tetragonal Lu$_{2}$IrCo [P4/mmm, no. 123], at p = 5 GPa | PBEsol+DMFT | largest long-lived d-shell local moment in the paramagnetic state: 0.445 Bohr magnetons | max. d-shell μ$_{inst}$: 1.484 Bohr magnetons | quasiparticle mass enhancement 1/Z: 1.746
cubic Zn$_{6}$GeO$_{8}$ [Fm$\bar{3}$m, no. 225], at p = 6 GPa | MACE-MPA-0 (machine-learned potential) | mean atomic volume: 13.2 Å³ per atom